{"formula": "SrAgAl2Si (0 1 0)", "sg": "Imm2", "case": "6.6 Å film", "xc": "HSE", "remark": "doubtful", "E_vac − E_F [eV]": 3.7}
{"formula": "Sc2RhZn", "sg": "Fm-3m", "case": "(110) surface, 4.6 Å film", "xc": "HSE", "E_vac − E_F [eV]": 3.4}
{"formula": "MgGa5 (1 1 0)", "sg": "C2/m", "case": "14.7 Å film", "xc": "HSE", "E_vac − E_F [eV]": 4.2}
{"formula": "Mg2LaZn2Sn2", "case": "(11-20) surface slab, about 9 Å thick (on the ordered crystal's own axes), with In for the outermost Mg", "xc": "SOGGA", "E_vac − E_F [eV]": 3.8}
{"formula": "CuCoS2", "case": "(11-20) surface slab, about 12 Å thick (on the ordered crystal's own axes), with Zn for the outermost Co", "xc": "GGA-PBEsol", "E_vac − E_F [eV]": 5.3}
{"formula": "Pt5In (0 1 0)", "sg": "Cmmm", "case": "17.9 Å film", "xc": "GGA-PBEsol", "E_vac − E_F [eV]": 5.6}
{"formula": "Nb2CuSi2 (1 0 0)", "sg": "Immm", "case": "7.3 Å film", "xc": "WC", "E_vac − E_F [eV]": 4.1}
{"formula": "V9Ir (0 1 0)", "sg": "C2/m", "case": "8.4 Å film", "xc": "GGA-PBEsol", "E_vac − E_F [eV]": 4.8}
{"formula": "Au2Ag3Zn6", "case": "(001) surface slab, about 10 Å thick (on the ordered crystal's own axes), with Cu for the outermost Au", "xc": "r²SCAN", "E_vac − E_F [eV]": 4.4}
{"formula": "Mg2ZnN2", "sg": "I4/mmm", "case": "(100) surface, 4.7 Å film", "xc": "GAM", "E_vac − E_F [eV]": 3.6}
{"formula": "LaZn3Si (1 0 0)", "sg": "I4mm", "case": "4.2 Å film", "xc": "HSE", "E_vac − E_F [eV]": 3.5}
{"formula": "AgCu3Au4Sn4 (0 1 0)", "sg": "C2/m", "case": "13.1 Å film", "xc": "GGA-PBEsol", "remark": "doubtful: the k-mesh, or the interpolation on it, may be too coarse", "E_vac − E_F [eV]": 4.6}